{"compound": "hexagonal TaP (tantalum phosphide)", "space_group": "No. 187", "method": "PET-OMAD-S (machine-learned potential)", "softest optical mode frequency at q = 0 (negative if unstable) [cm⁻¹]": 364.5}
{"compound": "MoV3O8", "space_group": "Cm", "method": "SevenNet-0 (machine-learned potential)", "arithmetic mean of the Voigt and Reuss shear moduli [GPa]": 32.69, "Hill-averaged Young's modulus [GPa]": 90.05, "Poisson's ratio (Voigt–Reuss–Hill average)": 0.377, "longitudinal acoustic velocity (polycrystalline average) [km/s]": 6.322, "aggregate shear-wave velocity VS [km/s]": 2.806, "elastic Debye temperature θD [K]": 405.6}
{"compound": "monoclinic ordered WGe0.5Si1.5", "space_group": "No. 6", "system": "+1.5% uniaxial strain along [001]", "method": "r²SCAN", "a [Å]": 4.552, "unit-cell parameter b [Å]": 4.578, "c lattice constant [Å]": 8.053, "mass per unit volume [g/cc]": 10.38, "average nearest-neighbour interatomic distance [Å]": 2.601, "shortest Si nearest-neighbour distance [Å]": 2.565}
{"compound": "CrMoN2", "space_group": "P-3m1", "system": "P-3m1 order with 25% unlike pairs", "method": "r²SCAN", "remark": "doubtful: the cells may differ in a second way, such as a distortion that only some of them made, so their differences needn't come from the stated change", "DOS near EF (about ±0.4 eV) [states/eV per atom]": 0.670}
{"compound": "orthorhombic Al2GaSb3", "space_group": "No. 44", "method": "r²SCAN", "volume [Å³/atom]": 29}
{"compound": "tetragonal ordered Sn0.5Ge0.5C7", "space_group": "No. 115", "method": "PBE0@PBE", "calculated electronic band gap [eV]": 3.4}
{"compound": "tetragonal F6MnNaV", "space_group": "No. 102", "system": "+1% biaxial strain in the (001) plane, other dimensions held", "method": "r²SCAN", "net spin moment [Bohr magnetons per atom]": 0.8}
{"compound": "WNi2Al", "space_group": "Fm-3m", "system": "at 12 GPa", "method": "PBEsol", "a [Å]": 5.759, "mass per unit volume [g/cc]": 11.41, "average nearest-neighbour interatomic distance [Å]": 2.494, "shortest W nearest-neighbour distance [Å]": 2.494, "distance from tungsten to the furthest atom in its first coordination sphere [Å]": 2.494, "volumetric strain [%]": -4.564}
{"compound": "MoS2 (molybdenum disulfide)", "system": "2D sheet, +1.5% uniaxial strain in its plane, at right angles to a shortest lattice vector, other dimensions held", "method": "non-SCC DFTB+LJ (tight binding)", "softest optical mode frequency at q = 0 (negative if unstable) [cm⁻¹]": 479.0}
{"compound": "orthorhombic LaLiP2Pb", "space_group": "No. 47", "method": "LDA (VWN)", "DOS near EF (about ±0.2 eV) [states/eV per atom]": 0.290}
{"compound": "orthorhombic Mo3Nb3Ti2", "space_group": "No. 25", "system": "+2.4% biaxial strain in the (010) plane, other dimensions held", "method": "PET-MAD-S 1.6 (machine-learned potential)", "total energy per atom referenced to zero strain [meV atom⁻¹]": 18.27, "avg. in-plane stress (+ = tension) [GPa]": 7.027}
{"compound": "CoNi2Cu2", "space_group": "R-3m", "system": "-1.5% biaxial strain in the (0001) plane, other dimensions held", "method": "PBEsol", "calculated electronic band gap [eV]": 0.0}